Simulation summary

## monoclinic Mn-Nb-Sn compound MnNbSn₂ (space group P2₁)
PBEsol results
density of electronic states g(E) within roughly 0.2 eV on either side of the Fermi level: 0.697 states/eV per atom
spin polarization near E_F: -3.01 %
maximum site-projected spin moment: 2.979 μB